Relaxed structures from a DFT study of interstitial O at the threading mixed (a+c) dislocation in AlN (P63mc)

They can include metastable forms and reference structures, such as a clean host or a free molecule. Learned potentials proposed many of the starting structures, and made any amorphous part.

The defect in the dipole's cell (Al336N336O, charge +1, net moment 1 μB), relaxed in r2SCAN:
673
Lattice="18.421 -18.8895 1.8583 18.7425 18.8895 -2.6399 0 0 9.9566" pbc="T T T"
N 22.888 11.654 -1.55
N 16.698 11.751 -1.48
Al 27.477 7.26 -1.376
N 19.823 11.7 -1.434
N 15.285 14.514 -1.382
Al 25.932 9.859 -1.262
N 18.454 14.421 -1.261
N 21.546 14.375 -1.289
Al 24.429 7.208 -1.071
Al 13.496 9.946 -1.149
Al 26.038 4.572 -1.021
Al 15.107 7.207 -0.999
Al 22.87 9.872 -1
Al 24.455 12.52 -1.022
N 17.29 17.148 -0.982
N 20.378 17.094 -0.985
Al 18.252 7.219 -0.886
Al 21.36 7.204 -0.91
Al 16.649 9.927 -0.946
Al 19.78 9.897 -0.896
Al 15.131 12.663 -0.945
Al 27.743 2.005 -0.783
Al 16.826 4.518 -0.797
Al 19.944 4.522 -0.767
Al 23.016 4.523 -0.836
Al 18.293 12.601 -0.804
Al 21.399 12.568 -0.829
Al 24.767 1.85 -0.657
Al 34.597 0.975 -0.633
Al 31.629 1.32 -0.611
Al 18.664 1.82 -0.576
Al 21.733 1.82 -0.596
Al 16.942 15.328 -0.616
Al 20.059 15.28 -0.586
Al 29.546 -0.51 -0.517
Al 23.571 -0.887 -0.381
Al 26.629 -0.826 -0.396
N 31.987 4.764 -0.258
Al 18.897 18.005 -0.284
Al 25.447 -3.58 -0.101
Al 9.439 0.449 -0.075
Al 33.485 3.732 -0.051
N 30.386 -4.286 -0.019
N 7.103 4.416 -0.014
Al 28.637 -3.484 0.119
Al 6.556 0.773 0.052
Al 3.51 0.861 0.059
Al 27.186 -6.255 0.194
Al 13.177 -3.684 0.236
N 8.84 7.105 0.306
Al 5.442 3.536 0.387
N 28.939 4.751 0.361
Al 30.52 3.891 0.549
N 10.379 4.273 0.482
N 27.438 7.274 0.507
N 10.409 9.926 0.464
Al 30.355 -6.13 0.552
N 8.713 -4.67 0.633
Al 8.626 3.433 0.603
N 25.892 9.885 0.624
Al 11.766 -6.371 0.713
Al 7.202 6.209 0.703
N 11.966 7.123 0.656
N 7.168 -7.279 0.793
N 24.412 7.209 0.814
N 13.519 9.955 0.768
N 32.602 -1.581 0.87
N 26.056 4.556 0.857
N 15.123 7.198 0.914
N 22.847 9.886 0.892
N 24.405 12.559 0.867
Al 10.253 -9.013 0.986
Al 10.268 -3.876 1
N 13.676 4.413 0.965
Al 10.366 6.127 1.046
Al 29.021 6.454 0.955
N 18.264 7.213 1.018
N 21.361 7.201 0.986
N 16.659 9.933 0.962
N 19.774 9.907 1.004
N 15.149 12.684 0.967
Al 32.212 -3.409 1.07
N 27.974 1.988 1.069
N 16.85 4.498 1.111
N 19.968 4.508 1.133
N 23.04 4.508 1.056
Al 27.466 9.028 1.063
N 18.28 12.623 1.099
N 21.366 12.595 1.067
Al 8.74 -6.415 1.206
N 5.813 -4.579 1.162
N 31.507 1.311 1.245
N 24.859 1.829 1.234
Al 11.939 8.977 1.2
N 29.539 -0.479 1.331
N 34.545 1.014 1.266
N 12.498 1.61 1.328
N 15.602 1.763 1.315
N 18.695 1.802 1.326
N 21.779 1.803 1.303
Al 25.98 6.353 1.324
N 20.007 15.317 1.315
N 16.902 15.358 1.29
Al 27.655 3.79 1.413
Al 13.555 6.26 1.42
Al 24.403 8.986 1.378
Al 13.516 11.789 1.361
N 7.787 -1.973 1.495
N 20.522 -0.909 1.535
N 23.602 -0.901 1.519
N 26.657 -0.831 1.489
Al 12.159 3.439 1.541
Al 15.073 9.027 1.46
Al 22.903 11.651 1.539
N 4.717 -1.841 1.599
N 11.315 -1.338 1.631
N 14.35 -0.998 1.636
N 17.437 -0.92 1.571
Al 34.254 -0.813 1.588
Al 16.709 6.317 1.598
Al 19.832 6.314 1.636
Al 22.922 6.308 1.55
Al 18.215 9.017 1.581
Al 21.326 8.991 1.554
Al 16.685 11.733 1.59
Al 19.821 11.688 1.645
N 18.846 18.048 1.614
N 22.335 -14.387 1.71
N 19.229 -14.336 1.726
Al 7.376 -3.753 1.726
N 22.346 -3.621 1.739
Al 31.299 -0.515 1.74
Al 15.317 3.583 1.719
Al 24.608 3.638 1.652
Al 15.254 14.464 1.681
N 19.246 -3.616 1.758
N 25.479 -3.59 1.806
N 9.412 0.481 1.788
Al 18.443 3.615 1.778
Al 21.539 3.613 1.757
N 33.421 3.749 1.809
Al 18.434 14.391 1.814
Al 21.533 14.353 1.794
Al 18.881 -17.988 1.945
N 16.193 -14.257 1.881
N 20.94 -11.685 1.875
N 24.086 -11.734 1.933
N 22.553 -9.02 1.939
N 20.942 -6.319 1.881
N 24.068 -6.321 1.921
N 16.175 -3.636 1.867
N 6.561 0.814 1.942
Al 23.358 0.915 1.941
Al 26.478 1.002 1.85
Al 29.659 1.54 1.933
N 17.847 -11.64 1.976
N 19.435 -8.991 1.962
N 17.846 -6.309 1.965
Al 4.384 -3.649 1.974
N 28.665 -3.462 2.01
Al 14.124 0.832 2.01
N 3.519 0.891 1.957
Al 17.19 0.896 1.993
Al 20.271 0.904 1.978
Al 33.091 1.968 2.039
N 16.35 -8.974 2.134
N 25.698 -9.025 2.062
N 27.219 -6.257 2.103
N 13.152 -3.762 2.103
Al 17.279 17.113 2.091
Al 20.357 17.067 2.091
Al 20.752 -15.298 2.213
N 14.784 -11.584 2.243
N 14.781 -6.342 2.189
Al 19.014 -1.805 2.211
Al 22.097 -1.803 2.187
Al 25.187 -1.761 2.196
Al 28.275 -1.615 2.163
Al 11.171 0.518 2.175
Al 17.7 -15.255 2.295
Al 15.945 -1.826 2.285
Al 9.48 -1.486 2.331
Al 6.338 -1.022 2.275
Al 3.237 -0.929 2.328
N 5.46 3.571 2.295
Al 22.483 -12.616 2.426
Al 20.815 -4.509 2.381
Al 23.935 -4.499 2.405
Al 12.896 -1.972 2.395
N 30.393 3.595 2.362
Al 19.386 -12.578 2.454
Al 20.989 -9.901 2.515
N 13.273 -8.967 2.458
Al 19.408 -7.199 2.528
Al 22.509 -7.212 2.499
N 30.406 -6.122 2.475
Al 17.741 -4.507 2.457
N 8.64 3.436 2.493
Al 16.331 -12.52 2.642
Al 17.908 -9.873 2.622
Al 24.109 -9.929 2.56
Al 25.649 -7.195 2.606
N 11.716 -6.344 2.593
Al 27.115 -4.409 2.551
Al 8.193 1.592 2.648
N 7.229 6.227 2.612
N 11.735 -11.581 2.692
Al 16.348 -7.198 2.697
Al 14.719 -4.551 2.656
Al 5.117 1.741 2.654
Al 2.043 1.799 2.658
Al 27.25 -9.943 2.755
N 10.142 -3.665 2.772
Al 31.927 4.536 2.757
N 28.986 6.307 2.84
Al 14.85 -9.84 2.887
N 10.204 -8.992 2.868
Al 28.799 -7.115 2.867
N 27.431 8.964 2.946
Al 13.298 -7.202 3.017
N 32.167 -3.413 2.958
Al 7.106 4.376 3.049
N 10.421 6.128 2.968
Al 13.322 -12.43 3.077
N 8.685 -6.364 3.085
Al 11.702 -4.554 3.106
Al 30.431 -4.291 3.067
N 11.974 8.968 3.116
N 25.935 6.307 3.209
Al 11.792 -9.835 3.279
N 27.567 3.681 3.299
N 13.583 6.246 3.33
N 24.371 8.962 3.266
N 13.541 11.803 3.278
N 12.141 3.449 3.433
N 22.889 6.282 3.445
Al 8.811 7.091 3.367
N 15.09 9.027 3.371
N 22.887 11.654 3.429
Al 10.261 -7.242 3.457
N 34.216 -0.772 3.481
N 24.559 3.595 3.542
Al 29.187 4.541 3.524
N 16.707 6.304 3.503
N 19.811 6.298 3.536
N 18.213 9.019 3.484
N 21.308 8.984 3.45
Al 10.382 9.916 3.525
N 19.821 11.702 3.545
N 16.694 11.759 3.5
N 7.276 -3.668 3.593
N 31.292 -0.532 3.616
N 15.297 3.562 3.625
Al 10.422 4.298 3.566
Al 27.5 7.214 3.592
N 15.275 14.537 3.603
N 18.413 3.589 3.681
N 21.5 3.581 3.655
Al 11.949 7.13 3.716
Al 25.938 9.847 3.717
N 18.451 14.427 3.719
N 21.546 14.375 3.689
N 18.872 -17.954 3.845
Al 8.831 -4.626 3.751
N 23.31 0.876 3.84
N 26.408 0.945 3.753
N 29.517 1.316 3.812
Al 13.496 9.95 3.829
Al 7.213 -7.254 3.893
N 4.315 -3.603 3.867
N 14.097 0.796 3.906
N 17.156 0.862 3.892
N 20.23 0.87 3.878
N 33.024 2.018 3.926
Al 26.075 4.578 3.943
Al 24.435 7.206 3.907
Al 32.634 -1.656 3.957
Al 13.652 4.454 4.026
Al 15.108 7.209 3.979
Al 16.647 9.93 4.032
Al 22.871 9.871 3.978
Al 24.457 12.517 3.957
Al 15.127 12.674 4.035
N 20.379 17.096 3.994
N 17.29 17.166 3.998
N 20.758 -15.272 4.116
N 18.974 -1.84 4.111
N 22.061 -1.837 4.089
N 25.157 -1.802 4.101
N 28.23 -1.689 4.063
N 11.152 0.548 4.05
Al 23.031 4.521 4.14
Al 18.253 7.219 4.092
Al 21.362 7.204 4.069
Al 19.78 9.899 4.082
Al 21.399 12.568 4.149
N 17.681 -15.23 4.192
N 15.903 -1.868 4.181
N 9.421 -1.383 4.232
N 6.277 -0.967 4.178
N 3.177 -0.882 4.229
Al 27.856 2.012 4.188
Al 16.829 4.517 4.181
Al 19.95 4.521 4.21
Al 18.291 12.605 4.175
N 22.49 -12.595 4.329
Al 5.825 -4.599 4.261
N 20.785 -4.532 4.282
N 23.92 -4.522 4.312
N 12.876 -2.029 4.275
Al 34.5 0.967 4.328
Al 31.379 1.254 4.26
Al 24.825 1.847 4.294
N 19.376 -12.562 4.35
N 20.979 -9.895 4.415
N 19.38 -7.211 4.425
N 22.499 -7.22 4.403
N 17.697 -4.539 4.351
Al 29.577 -0.535 4.38
Al 12.499 1.674 4.399
Al 15.584 1.792 4.39
Al 18.67 1.819 4.402
Al 21.752 1.819 4.378
Al 16.942 15.341 4.363
Al 20.06 15.281 4.392
N 16.301 -12.519 4.53
N 17.879 -9.875 4.515
N 24.119 -9.924 4.467
N 25.659 -7.207 4.518
N 14.655 -4.593 4.541
N 27.114 -4.447 4.467
N 8.139 1.656 4.539
Al 17.399 -17.042 4.577
N 16.299 -7.224 4.587
Al 7.735 -2.045 4.594
Al 17.418 -0.897 4.648
Al 20.498 -0.893 4.613
Al 23.577 -0.882 4.6
Al 26.649 -0.808 4.581
N 1.985 1.842 4.556
N 5.069 1.788 4.553
N 27.278 -9.951 4.671
Al 4.688 -1.872 4.676
Al 11.285 -1.218 4.726
Al 14.335 -0.957 4.712
N 31.805 4.583 4.658
Al 18.902 18.006 4.698
Al 19.259 -14.372 4.811
Al 22.355 -14.417 4.786
N 14.797 -9.88 4.776
N 28.834 -7.128 4.786
Al 19.229 -3.601 4.837
Al 22.323 -3.605 4.812
Al 33.409 3.703 4.849
N 13.248 -12.539 4.949
N 13.238 -7.245 4.902
Al 25.451 -3.571 4.871
Al 9.438 0.45 4.904
Al 16.233 -14.311 4.99
Al 20.953 -11.699 4.953
Al 24.08 -11.747 5.002
Al 19.443 -8.991 5.044
Al 22.546 -9.018 5.013
Al 17.847 -6.3 5.049
Al 20.932 -6.307 4.958
Al 24.048 -6.309 4.994
N 11.617 -4.641 4.975
N 30.391 -4.265 4.962
Al 16.172 -3.612 4.952
Al 6.551 0.775 5.03
Al 3.497 0.863 5.036
N 7.099 4.416 4.964
Al 17.874 -11.66 5.061
Al 25.677 -9.027 5.129
Al 28.639 -3.472 5.089
N 11.74 -9.895 5.161
Al 16.369 -8.985 5.226
Al 27.187 -6.249 5.169
Al 13.176 -3.688 5.215
N 10.204 -7.29 5.338
Al 14.798 -6.325 5.285
N 8.839 7.104 5.284
Al 14.824 -11.649 5.359
Al 5.436 3.536 5.365
N 10.409 9.923 5.441
Al 30.356 -6.122 5.528
N 10.377 4.272 5.46
N 29.127 4.498 5.465
N 27.466 7.203 5.468
Al 13.311 -8.992 5.553
N 8.713 -4.674 5.612
Al 8.624 3.433 5.58
N 11.966 7.122 5.634
N 25.907 9.861 5.6
Al 11.766 -6.378 5.694
Al 7.2 6.208 5.681
N 13.519 9.956 5.746
Al 11.798 -11.636 5.798
N 7.17 -7.285 5.774
N 26.067 4.545 5.828
N 24.424 7.199 5.796
N 24.411 12.55 5.844
N 32.627 -1.534 5.879
Al 30.675 3.564 5.856
N 13.675 4.413 5.943
Al 29.049 6.339 5.879
N 15.123 7.199 5.892
N 16.657 9.937 5.94
N 22.852 9.882 5.87
N 15.142 12.699 5.945
Al 10.259 -9.028 5.971
Al 10.268 -3.882 5.981
N 23.04 4.506 6.032
Al 10.365 6.126 6.023
N 18.264 7.214 5.996
N 21.364 7.2 5.964
Al 27.481 8.98 6.026
N 19.775 9.907 5.982
N 21.368 12.593 6.045
N 5.813 -4.582 6.141
Al 32.202 -3.384 6.065
N 27.846 1.911 6.069
N 16.849 4.498 6.089
N 19.967 4.508 6.111
N 18.279 12.625 6.076
Al 8.741 -6.421 6.185
N 34.483 1.047 6.238
N 31.263 1.596 6.184
N 24.832 1.818 6.196
Al 11.939 8.976 6.178
N 29.584 -0.641 6.26
N 12.498 1.609 6.307
N 15.601 1.762 6.293
N 18.692 1.801 6.303
N 21.771 1.803 6.277
Al 25.99 6.335 6.304
Al 13.515 11.79 6.34
N 20.008 15.316 6.292
N 16.899 15.365 6.266
Al 27.613 3.704 6.376
Al 13.555 6.26 6.398
Al 15.073 9.028 6.438
Al 24.409 8.979 6.355
N 17.329 -17.001 6.475
N 7.787 -1.975 6.474
N 17.437 -0.921 6.549
N 20.522 -0.91 6.515
N 23.604 -0.903 6.502
N 26.672 -0.852 6.491
Al 12.159 3.438 6.519
Al 22.924 6.306 6.527
Al 21.327 8.99 6.532
Al 22.906 11.648 6.517
N 4.717 -1.841 6.577
N 11.314 -1.34 6.609
N 14.349 -1 6.614
Al 34.268 -0.793 6.585
Al 24.601 3.628 6.62
Al 16.709 6.318 6.576
Al 19.832 6.315 6.613
Al 18.214 9.019 6.558
Al 16.682 11.738 6.567
Al 19.821 11.688 6.623
N 18.848 18.047 6.596
N 22.327 -14.389 6.689
N 19.209 -14.342 6.707
Al 7.377 -3.755 6.704
N 19.244 -3.619 6.737
N 22.346 -3.623 6.717
Al 31.319 -0.488 6.709
Al 29.359 1.133 6.748
Al 15.316 3.583 6.697
Al 21.536 3.612 6.733
N 33.349 3.823 6.747
Al 15.246 14.483 6.661
N 16.173 -3.639 6.846
N 25.477 -3.604 6.78
N 9.411 0.481 6.766
Al 18.442 3.615 6.755
Al 18.432 14.392 6.791
Al 21.534 14.351 6.772
Al 18.846 -17.987 6.918
N 16.157 -14.275 6.875
N 20.934 -11.688 6.853
N 24.083 -11.736 6.911
N 19.43 -8.995 6.941
N 22.55 -9.022 6.917
N 17.841 -6.315 6.944
N 20.94 -6.321 6.859
N 24.066 -6.326 6.899
N 6.56 0.813 6.919
N 3.514 0.891 6.934
Al 23.336 0.913 6.919
Al 26.381 0.965 6.867
N 17.834 -11.649 6.953
N 25.696 -9.029 7.039
Al 4.385 -3.651 6.953
N 28.655 -3.498 6.989
Al 14.123 0.831 6.989
Al 17.188 0.896 6.971
Al 20.264 0.904 6.955
Al 33.083 2.034 7.03
N 16.337 -8.991 7.115
N 27.215 -6.269 7.079
N 13.15 -3.766 7.082
Al 17.276 17.109 7.074
Al 20.358 17.063 7.07
Al 20.739 -15.299 7.19
N 14.756 -11.636 7.241
N 14.776 -6.349 7.168
Al 19.013 -1.807 7.19
Al 22.095 -1.807 7.166
Al 25.182 -1.783 7.175
Al 28.273 -1.68 7.186
Al 11.171 0.518 7.153
Al 17.672 -15.263 7.275
Al 15.944 -1.828 7.263
Al 9.479 -1.485 7.308
Al 6.338 -1.022 7.253
Al 3.238 -0.93 7.307
N 5.457 3.57 7.272
Al 19.378 -12.581 7.43
Al 22.478 -12.618 7.404
N 13.264 -8.986 7.435
N 30.405 -6.124 7.45
Al 17.739 -4.51 7.435
Al 20.813 -4.511 7.36
Al 23.931 -4.506 7.384
Al 12.896 -1.974 7.374
Al 20.985 -9.904 7.493
Al 24.107 -9.932 7.538
Al 19.405 -7.202 7.507
Al 22.506 -7.215 7.478
Al 27.104 -4.431 7.534
N 8.638 3.436 7.47
Al 16.323 -12.537 7.627
Al 17.902 -9.88 7.601
Al 25.645 -7.202 7.584
N 11.714 -6.353 7.572
Al 14.717 -4.556 7.635
Al 8.193 1.592 7.626
Al 5.116 1.74 7.632
Al 2.04 1.8 7.634
N 7.228 6.226 7.59
N 11.731 -11.623 7.668
Al 27.249 -9.945 7.733
Al 16.343 -7.209 7.675
N 10.211 -9.013 7.85
Al 28.798 -7.119 7.845
N 10.142 -3.672 7.751
N 30.414 3.711 7.789
N 28.953 6.391 7.755
Al 14.835 -9.868 7.861
N 32.141 -3.371 7.949
Al 32.067 4.723 7.867
N 10.42 6.127 7.946
N 27.423 8.983 7.912
Al 13.279 -12.548 7.996
Al 13.295 -7.216 7.994
Al 30.417 -4.298 8.047
Al 7.105 4.375 8.026
N 8.688 -6.374 8.063
Al 11.702 -4.562 8.085
N 11.973 8.965 8.095
N 27.51 3.644 8.245
N 25.939 6.304 8.197
N 24.371 8.963 8.245
Al 11.792 -9.871 8.259
N 13.582 6.245 8.308
Al 8.811 7.09 8.345
N 15.091 9.025 8.349
N 13.541 11.797 8.257
Al 10.262 -7.258 8.435
N 12.141 3.448 8.411
N 22.886 6.281 8.422
N 21.309 8.984 8.428
N 34.219 -0.752 8.473
O 29.021 0.975 8.505
N 24.533 3.59 8.516
Al 10.422 4.298 8.545
Al 28.951 4.728 8.503
N 16.706 6.304 8.482
N 19.81 6.298 8.514
N 18.214 9.017 8.462
Al 10.381 9.913 8.504
N 7.277 -3.673 8.569
N 31.274 -0.366 8.578
N 15.295 3.562 8.603
N 21.489 3.581 8.633
Al 8.831 -4.633 8.728
N 18.409 3.589 8.659
Al 11.948 7.129 8.695
N 18.856 -17.952 8.819
N 4.317 -3.607 8.844
N 23.276 0.871 8.82
N 26.305 0.931 8.766
Al 7.22 -7.271 8.867
Al 32.596 -1.593 8.938
N 14.096 0.797 8.884
N 17.152 0.862 8.87
N 20.218 0.869 8.856
N 33.207 2.086 8.894
N 30.57 2.815 8.862
N 11.152 0.548 9.028
Al 13.652 4.454 9.004
N 20.75 -15.271 9.092
N 18.972 -1.841 9.089
N 22.056 -1.842 9.067
N 25.147 -1.823 9.074
N 28.251 -1.726 9.082
N 17.664 -15.226 9.169
Al 5.828 -4.606 9.237
N 15.903 -1.867 9.159
N 9.423 -1.385 9.21
N 6.279 -0.97 9.156
N 3.179 -0.885 9.208
N 19.373 -12.561 9.327
N 22.489 -12.595 9.307
N 17.698 -4.537 9.328
N 20.785 -4.534 9.26
N 23.916 -4.528 9.292
N 12.878 -2.027 9.252
N 20.979 -9.896 9.393
N 24.118 -9.926 9.446
N 19.381 -7.21 9.403
N 22.498 -7.222 9.381
N 27.108 -4.459 9.45
Al 12.498 1.674 9.377
Al 15.582 1.792 9.368
N 16.3 -12.507 9.512
N 17.88 -9.872 9.492
N 25.657 -7.211 9.498
N 14.657 -4.589 9.518
N 8.142 1.655 9.516
N 2.007 1.843 9.532
N 5.077 1.788 9.53
Al 17.394 -17.037 9.554
N 27.277 -9.953 9.65
N 16.303 -7.215 9.563
Al 7.737 -2.049 9.572
Al 17.418 -0.897 9.626
Al 20.495 -0.893 9.591
N 14.801 -9.852 9.745
Al 4.69 -1.876 9.654
Al 11.287 -1.217 9.704
Al 14.335 -0.955 9.689
Al 19.256 -14.37 9.789
Al 22.353 -14.417 9.763
N 28.833 -7.134 9.764
Al 19.23 -3.6 9.815
Al 22.322 -3.607 9.792
N 13.236 -12.479 9.882
Al 20.952 -11.699 9.931
N 13.239 -7.235 9.878
Al 20.933 -6.308 9.937
Al 16.173 -3.61 9.93
Al 16.228 -14.3 9.956
Al 17.878 -11.654 10.042
Al 24.08 -11.748 9.981
Al 19.445 -8.989 10.022
Al 22.546 -9.019 9.992
Al 17.85 -6.296 10.027
Al 24.047 -6.313 9.973
N 11.618 -4.636 9.953
N 11.743 -9.871 10.141
Al 25.677 -9.029 10.108
Al 16.374 -8.973 10.201
Al 14.829 -11.606 10.315
N 10.203 -7.279 10.314
Al 14.801 -6.32 10.261
Al 13.314 -8.976 10.531
Al 11.782 -11.602 10.771
N 17.392 -16.992 11.444
